When Sc15IrW16N48 in P1 is calculated with DFT (r2SCAN), the incompressibility is 197 GPa.
We ran r2SCAN+U on Fe3Si2O8 in P21/c and found that its volume is 11.0 Å^3/atom.
We ran hybrid DFT (HSE06) on β-Ga2O3 in C2/m and found that its HSE06 Fermi surface complexity factor for electrons is 1, its minimum eigenvalue of the electron effective mass tensor at the HSE06 level is 0.27 m_e, its HSE06 conduction-band effective mass in the heavy-mass direction is 0.28 m_e, its assured Nv*K* for electrons (HSE06) is 1, its assured m*_DOS,e (HSE06) is 0.27 m_e and its smallest HSE06 direct gap between the first and second conduction bands near the band edge (up to 5 eV) is 3.39 eV.
We ran DFT (r2SCAN) on La7PtNb24O72 (lanthanum platinum niobium oxide) in P1, no. 1 and found that its ΔHf is -3.01 eV/atom.
We ran DFT (r2SCAN) on Ag7CuCr8Zr8S32 in Fmm2, no. 42 and found that its volume is 20.4 Å^3/atom.
When Ho6Pd2In intermetallic in Immm, no. 71 is calculated with DFT (r2SCAN), the average energy of a set of vacancies is 1.29 eV.
We ran r2SCAN+rVV10 on a (11-20) slab of K4MgBr6 (potassium magnesium bromide) in R-3c, no. 167 and found that its E_vac − E_VBM is 6.05 eV.
We ran DFT (r2SCAN) on Ti3Se (titanium selenide) in Cmcm, no. 63 and found that its incompressibility is 136 GPa.
We ran DFT (r2SCAN) on CaY4Zn5 in P4/mmm and found that its incompressibility is 58 GPa.
When BaCu2SnS4 (barium copper tin sulfide) in P3121, no. 152 is calculated with r2SCAN, averaged at 300 K, over all directions, the direction-averaged hole mass is 1.19 m_e.
When Hg2Sb3Cl in C2/c is calculated with vdW-DF3-opt2, the ΔHf is -0.18 eV/atom.
We ran r2SCAN+rVV10 on ordered In0.5Al0.5N in Pmc21, no. 26 and found that its G-modulus is 85 GPa and its modulus of elasticity is 218 GPa.
When a (11-20) slab of Ni4InSb (nickel indium antimonide) in P-6m2, no. 187 (slab: large) is calculated with RPBE, the RPBE adsorption energy of COOH is -0.46 eV.
When ordered CeSe0.5S0.5 in P4/mmm, no. 123 is calculated with DFT (r2SCAN) (remark: the magnetic order is undecided), the total magnetic moment per atom is 0.00 μB/atom.
We ran DFT (r2SCAN) on Pr2NiGe3 (praseodymium nickel germanide) in P6/mmm, no. 191 (remark: 4f moments left out) and found that its total magnetic moment per atom is 0.00 μB/atom.
We ran HSE06+D3 on Bi2In4Se9 in P21/m and found that its total magnetic moment per atom is 0.00 μB/atom.
When Ni5S8 in F-43m is calculated with DFT (r2SCAN), the volume is 15.9 Å^3/atom.
We ran DFT (r2SCAN) on a (0 0 1) slab of Ti3PdZn2 intermetallic in P4mm, no. 99 and found that its surface energy σ is 1.82 J m⁻².
We ran r2SCAN+rVV10 on Ga4Se3S in Cm and found that its G-modulus is 20 GPa and its modulus of elasticity is 50 GPa.
Measurements on Fe2MnAl (L2_1, Fm-3m) find a saturation moment per atom of 0.395 μB. When Fe2MnAl intermetallic in I4/mmm, no. 139 is calculated with DFT (r2SCAN), the magnetic polarization J is 0.00 T and the unsigned degree of spin polarisation at EF is 0.00 %.
When U8AlSb8Te7 in I4mm, no. 107 is calculated with r2SCAN+rVV10 (remark: the magnetic order is undecided), the largest atomic magnetic moment is 2.72 μB, the magnetic polarization J is 0.40 T and the unsigned degree of spin polarisation at EF is 68 %.
We ran DFT (r2SCAN) on a (1 -1 0)-oriented ordered NiGe0.125Si0.875 surface in P-1, no. 2 (spin polarization neglected) and found that its surface energy σ is 1.79 J m⁻².
When a S_i center in Zn2SiO4-IV is calculated with the study of a defect in DD-RSH-CAM (with r2SCAN's lattice and size correction), the DD-RSH-CAM donor ionization energy is 3.03 eV, the DD-RSH-CAM acceptor transition level of the defect relative to the valence band maximum is 5.84 eV and the depth of the deepest CTL from the closest band edge (DD-RSH-CAM functional) is 3.06 eV.
We ran DFT (r2SCAN) on Ag3SnTe4 in I-42m (elements: metals) and found that its minimum anti-site pair energy is 0.70 eV.